Calculated properties

Na2PtS2(010) surface (Immm, #71), t_film = 13.2 Å by HISS+SOC => calculated smallest direct gap 2.572 eV